First-principles data

## PbHg2ZnTe4 (I-4, #82)
r²SCAN results
reciprocal of the direction-averaged inverse hole effective mass: 0.689 m0

## Na2H4InO4Cl (P4/nmm, #129)
GGA-PBEsol results
calculated energy band gap: 3.35 eV

## VPd3 (Fmmm, #69), +1% (001) biaxial strain
GGA-PBEsol results
longest V bond length in the first coordination shell: 2.726 angstrom
strain perpendicular to the (001) plane: -1.163 %

## NbSeS (P-3m1, #164), P-3m1 ordering, 38% unlike pairs
MS0 results
remark: doubtful: it includes the strain energy of another functional's geometry
energy relative to the P-3m1 ordering with 25% unlike pairs: -0.957 meV/atom

## Ta2VSiC4 (P3m1, #156)
HSE results
volume per atom: 12.3 Å³/atom

## CsSnBiBr6 (P312, #149)
vdW-DF-cx results
reciprocal of the direction-averaged inverse hole effective mass: 3.295 m0

## C20H10N2 (P-1, #2)
DFT-LDA results
electron band mass: 3.01 m0

## BaSbTe2F (P4/mmm, #123)
r²SCAN results
volume per atom: 31.6 Å³/atom